An O atom (bonded to 1 In and 3 Ga at 1.87 to 2.21 Å) in am-InGaZnO$_4$ (pristine structure from quench run 4) was studied in LAK on r²SCAN geometries (remark: such values missed their lab check; a learned potential made the glass), where its ¹⁷O quadrupole coupling C_Q (eQV_zz/h) equals 1.96 MHz.
Within transition-state theory on ωB97M-V//r²SCAN+rVV10, the reaction Ru(chd)(CO)3 → Ru(chd)(CO)2* + CO (Ru(chd)(CO)3 = tricarbonyl(1,3-cyclohexadiene)ruthenium) at a full inhibitor layer of acetylacetone (enol) (bound by Hacac + NH2* → C5H7O2* + NH3; 3.4 per nm²), less one molecule per cell, on a-Si$_3$N$_4$ with 4.3 NH$_2$/nm² and 4.3 NH/nm² (1.16 nm² supercell, gas pressure 10 Pa) (remark: not checked against measurements; a lower path may exist; from a constrained structure, not a true saddle; its edge-sharing tetrahedra may be unusually reactive; one patch of a glass that a learned potential made; the slab has a lower form; with estimated vibrations) is found to have a log10[k(250 °C)/s⁻¹] for the adsorbed precursor state reacting of -6.8.
Within HSE06//r²SCAN+rVV10, the removal of one surface atom as H2O(g) on originally adsorbate-free (111) facet of bixbyite In$_2$O$_3$ after an uptake of 5.1 HBr per nm² (1.78 nm² supercell) (remark: not checked against measurements; a rebuilt layer, which a real surface needn't reach; an upper bound) is found to have an E$_{rem}$, lowest value among the sites found, any ligands sourced from the surface of 0.73 eV.
Within a collision-limit estimate on PBE0-D3(BJ), the gas-phase reaction InH2Cl → InHCl + H (remark: not checked against measurements) is found to have a log10 of the upper limit to the high-pressure-limit rate constant (s⁻¹) at 200 °C of -13.7, a log10 of the upper limit to the high-pressure-limit rate constant (s⁻¹) at 300 °C of -8.4 and a log10 of the upper limit to the high-pressure-limit rate constant (s⁻¹) at 400 °C of -4.6.
the reaction CCHCHC* → CHCHC* + C* on Si-terminated C54-TiSi2(111) was studied in harmonic transition-state theory on RPBE//rev-vdW-DF2 (remark: the surface itself rearranges; a much lower path may exist), where its log10 k$_f$(200 °C) in s⁻¹ equals -0.1, its log10 k$_f$(300 °C) in s⁻¹ equals 2.3, its log10 k$_f$(400 °C) in s⁻¹ equals 3.9 and its 300 °C reverse rate constant per site at unit coverages, log10(k/s⁻¹) equals 1.9.
The reaction Ru(dmpd)2 → C14H21Ru* + H* (by C-H scission; Ru(dmpd)2 = bis(2,4-dimethylpentadienyl)ruthenium) on Mo (110), bare (surface cell area 1.12 nm²) was studied in RPBE//r²SCAN+rVV10 (remark: r2SCAN+rVV10 missed its lab check on barriers), where its TS energy relative to separated reactants equals -0.61 eV.
Interstitial W in monoclinic HfO2 in P21/c (charge -3, spin 1/2, about C1 symmetry, nucleus: W with 4 O at 2.09 to 2.23 Å and 6 Hf at 2.57 to 2.75 Å, part of the defect and with the most spin) was studied in DD-PBE0 on HSE06 geometries (remark: this charge is never the stable one), where its Voronoi atomic spin population ρ equals 0.449 electrons.
Within DFT-LDA, a parallel bilayer of MoS2 midway between AbA BcB and AbA CaC stacking (at +2% biaxial strain, sites lettered from the bottom, anions in capitals) (remark: not checked against measurements) is found to have a stacking energy relative to AbA BcB of 21.31 meV per unit cell and an interlayer distance between facing atomic planes of 3.002 Å.
Within ωB97M-V without VV10//ωB97X-D3(BJ), gaseous Ta(GeH3)Cl4 (name: tetrachloro(germyl)tantalum) is found to have a net dipole moment of 0.27 D.
Hf(HCl)NCl$_2$(ads) on HfN(100) with Hf/N termination was studied in rev-vdW-DF2 (remark: this method missed its lab check), where its formation energy taking Hf(s), HCl(g), NH$_3$(g) and H$_2$(g) as the reference states equals -5.91 eV.
Within harmonic transition-state theory on r²SCAN+rVV10//rev-vdW-DF2, dissociation of adsorbed Al(CH$_3$)ClF into Al(CH$_3$)F* and Cl* on Al-terminated Al$_3$Ta(110) (remark: the same calculation in rev-vdW-DF2 missed its lab check on barriers) is found to have a log10 k$_f$(200 °C) in s⁻¹ of 5.9, a log10 k$_f$(300 °C) in s⁻¹ of 7.1, a log10 k$_f$(400 °C) in s⁻¹ of 7.8, a 300 °C reverse rate constant per site at unit coverages, log10(k/s⁻¹) of 11.6 and a log10 of the fraction of gas-phase collisions with the surface that lead to reaction at 300 °C of 0.0.
An Al atom (bonded to 3 C, and to O of the surface) of intact adsorbed AlMe3 on (0001)-oriented crystalline SiO$_2$ (α-quartz) with 9.7 geminal surface hydroxyls per nm² (surface concentration Γ = 0.70 nm⁻²) was studied in r²SCAN ΔSCF on r²SCAN+rVV10 geometries (remark: its lab check passed, but had no case like this; its calibration, in a metal, may not carry over), where its E$_B$(Al 2p3/2) (adsorbate-free surface E$_{vac}$ = 0, calibrated to one experimental line) equals 77.90 eV.
Within harmonic transition-state theory on rev-vdW-DF2, the surface reaction NH$_2$(ads) + O(ads) → NH(ads) + OH(ads) on Al/Sc-terminated Al$_3$Sc(111) (remark: this method missed its lab check on barriers) is found to have a log10 of the forward reaction rate per site in s⁻¹ at unit coverages and 200 °C of 3.4, a log10 of the forward reaction rate per site in s⁻¹ at unit coverages and 300 °C of 5.0, a log10 of the forward reaction rate per site in s⁻¹ at unit coverages and 400 °C of 6.2 and a 300 °C reverse rate constant per site at unit coverages, log10(k/s⁻¹) of 9.2.
Cu_Al in RuAl(100) (Al-terminated, top-plane site) was studied in RPBE on rescaled rev-vdW-DF2 geometries (remark: the same calculation in rev-vdW-DF2 missed its lab check on pure metals), where its Cu-for-Al substitution energy vs. solid copper and aluminum equals 1.27 eV and its segregation energy ΔE$_{seg}$ referenced to a like site 5.8 Å beneath the surface (negative values favour this site) equals -1.02 eV.
an unsupported 6-cation-layer Hf$_{0.5}$Zr$_{0.5}$O$_2$ (-111) slab cleaved from the monoclinic P21/c phase (Hf and Zr in alternate planes, bare, doped with 1 Sr for Hf and 1 O vacancy per 44 Å² cell, dopants in the middle layers) was studied in one-shot HSE06 on r²SCAN+rVV10 orbitals and geometries (remark: not checked against measurements), where its doping reaction energy (reactant: rock-salt SrO, by-product: monoclinic HfO$_2$) equals 1.555 eV per Sr.
Within B2GP-PLYP-D3(BJ)//ωB97X-D3(BJ), the gas-phase dissociative electron attachment e⁻ + GeH2Et → GeHEt⁻ + H (remark: not checked against measurements) is found to have a thermochemical reaction threshold ΔE(0 K) of 1.56 eV.
Within r²SCAN-D4//ωB97X-D3(BJ), the gas-phase dissociative ionization e⁻ + Ru(allyl)I(CO)3 → RuI(CO)3 + allyl⁺ + 2 e⁻ (remark: not checked against measurements) is found to have a thermochemical reaction threshold ΔE(0 K) of 10.70 eV.
Within PBEsol ΔSCF on HSE06 geometries, an N atom (bonded to 2 Si at 1.62 to 1.63 Å with an angle of 130°; 0.0 Å from the defect's centre; 1.8 Å into the amorphous SiO2 from the interface) at an N dangling bond (backed by two Si) (charge -1; 1.8 Å into the amorphous SiO2 from the interface) in a stack of nitrided SiO2 on Si(001) (remark: atoms' shifts narrowly missed their lab check; one small model of the interface) is found to have a N 1s BE (vs. Si VBM, calibrated to one measured peak) of 395.06 eV.
Within harmonic transition-state theory on RPBE//rev-vdW-DF2, the elementary step cyclo[C(C(CH$_3$)$_2$)CHCHC(CH$_2$)CHCH]* + O* -> cyclo[C(C(CH$_2$)(CH$_3$))CHCHC(CH$_2$)CHCH]* + OH* on the Ru(0001) surface (remark: the barrier may be too low, as DFT didn't follow the whole path) is found to have a log10 of the forward reaction rate per site in s⁻¹ at unit coverages and 200 °C of 1.5, a log10 of the forward reaction rate per site in s⁻¹ at unit coverages and 300 °C of 3.6, a log10 of the forward reaction rate per site in s⁻¹ at unit coverages and 400 °C of 5.0 and a 300 °C reverse rate constant per site at unit coverages, log10(k/s⁻¹) of 6.0.
Within scalar-relativistic r²SCAN, a pair of neutral Hg and Pb atoms in vacuum (lowest electronic state located, positive if the negative end points away from Pb) is found to have a net electric dipole at a pair distance of 2.8 Å of -1.07 D.
the gas-phase reaction Ru(EtCp)(dmpd) + Si(OH)4 → Ru(OSi(OH)3)(dmpd) + EtCpH (second reactant: a molecular model of a silanol, in a model with no Si-H; surface modeled: silica; EtCpH: 1-ethylcyclopentadiene, dmpd: 2,4-dimethylpentadienyl) was studied in PBE0-D3(BJ)//ωB97X-D3(BJ) (remark: not checked against measurements; the saddle lies below the separated products; part of the path wasn't followed, so the barrier may be higher), where its activation enthalpy at 298 K relative to the separated reactants on the singlet surface equals 137.1 kJ mol⁻¹.
L21 MgNi$_2$Sn (r2SCAN-relaxed structure) was studied in r²SCAN + SOC + Boltzmann transport with a constant relaxation time (remark: the same calculation in r2SCAN missed its lab check on Hall coefficients for a constant mean free path), where its ordinary low-field Hall coefficient R$_H$ at 295 K (negative for electrons) equals 0.446 ×10⁻¹⁰ m³/C.
Within PBE0-D3(BJ)//ωB97X-D3(BJ), the gas-phase dissociation CoOBr → CoBr + O (remark: not checked against measurements) is found to have a bond strength (BDE, 0 K) of 4.08 eV.
the symmetrical Σ3 (112) tilt boundary about [1-10] in fcc iridium was studied in DFT (PBEsol) (remark: the same calculation in r2SCAN missed its lab check), where its interfacial energy of the grain boundary equals 1.089 J m⁻².